BaSrPt<sub>2</sub>Ga<sub>2</sub> (P-3m1, no. 164), (11-20) facet, thickness t = 4.4 Å by DFT (PBEsol) (remark: doubtful) → near-Fermi-level density of states (DOS, window half-width ≈ 0.2 eV) 0.346 states/eV per atom
VMo<sub>3</sub> (Fm-3m, no. 225), (110) facet, thickness t = 8.7 Å by DFT (PBEsol) (remark: doubtful) → near-Fermi-level density of states (DOS, window half-width ≈ 0.2 eV) 0.794 states/eV per atom
Co<sub>3</sub>Pt<sub>2</sub>Ni<sub>4</sub>, (100) thin film, around 11 Å in thickness, indices relative to the ordered structure's axes, outermost Ni exchanged for Cu by DFT (PBEsol) → near-Fermi-level density of states (DOS, window half-width ≈ 0.2 eV) 1.224 states/eV per atom, degree of spin polarisation around E<sub>F</sub> -67.75 %, largest single-site spin moment (m<sub>max</sub>) 1.996 μ_B
ordered Zr<sub>0.5</sub>Ti<sub>0.5</sub>C (R-3m, no. 166) by r2SCAN meta-GGA → near-Fermi-level density of states (DOS, window half-width ≈ 0.2 eV) 0.134 states/eV per atom
Zr<sub>2</sub>PdGe<sub>2</sub> (P4/mbm, no. 127) by DFT-LDA (remark: doubtful: the average over energy may be far from the value at the Fermi level itself, and can even change the other way) → near-Fermi-level density of states (DOS, window half-width ≈ 0.2 eV) 0.492 states/eV per atom
PuOs<sub>2</sub>Si<sub>2</sub> (I4/mmm, no. 139), (100) facet, thickness t = 4.1 Å by DFT-LDA → near-Fermi-level density of states (DOS, window half-width ≈ 0.2 eV) 1.990 states/eV per atom, degree of spin polarisation around E<sub>F</sub> 59.80 %
In<sub>2</sub>CoNiSb<sub>2</sub>, (11-20) thin film, roughly 9 Å in thickness, a {110} face of the cubic parent, outermost cobalt substituted with silver by WC → near-Fermi-level density of states (DOS, window half-width ≈ 0.2 eV) 0.364 states/eV per atom
Ti<sub>4</sub>TaAl<sub>5</sub> (P2/m, no. 10), (110) facet, thickness t = 5.2 Å by r2SCAN meta-GGA → near-Fermi-level density of states (DOS, window half-width ≈ 0.2 eV) 1.170 states/eV per atom
NiIn<sub>6</sub>Bi<sub>2</sub> (P-62m, no. 189), (10-10) facet, thickness t = 6.9 Å by HISS (remark: doubtful) → near-Fermi-level density of states (DOS, window half-width ≈ 0.2 eV) 0.346 states/eV per atom
MgHfCuZn (F-43m, no. 216) by mBEEF → near-Fermi-level density of states (DOS, window half-width ≈ 0.2 eV) 0.392 states/eV per atom, Fermi-surface average of v<sub>F</sub> 6.452 10⁵ m/s
PdTe (R3m, no. 160), (11-20) facet, thickness t = 11.0 Å by vdW-DF-cx → near-Fermi-level density of states (DOS, window half-width ≈ 0.2 eV) 0.461 states/eV per atom
LiBi (P4/mmm), (110) surface, 21.3 Å film by vdW-DF-C09 → near-Fermi-level density of states (DOS, window half-width ≈ 0.2 eV) 0.298 states/eV per atom
ScHfRhCo (F-43m), (110) surface, 4.5 Å film by HSE06 hybrid DFT → near-Fermi-level density of states (DOS, window half-width ≈ 0.2 eV) 0.552 states/eV per atom, degree of spin polarisation around E<sub>F</sub> -22.62 %, largest single-site spin moment (m<sub>max</sub>) 1.715 μ_B
Au<sub>2</sub>Sn (I4/mmm, no. 139), (101) facet, thickness t = 6.8 Å by r2SCAN meta-GGA → near-Fermi-level density of states (DOS, window half-width ≈ 0.2 eV) 0.335 states/eV per atom
NbNi<sub>3</sub> (R-3m, no. 166), (0001) facet, thickness t = 19.2 Å by r2SCAN meta-GGA → near-Fermi-level density of states (DOS, window half-width ≈ 0.2 eV) 0.468 states/eV per atom
Ti<sub>3</sub>Mo<sub>2</sub> (R-3m, no. 166), (0001) facet, thickness t = 18.3 Å by DFT (PBEsol) → near-Fermi-level density of states (DOS, window half-width ≈ 0.2 eV) 1.262 states/eV per atom